Simulation summary

Calculations on a (211)-oriented InPt6Sn surface (space group No. 225) with r2SCAN yield a surface energy of 1.7 J/m².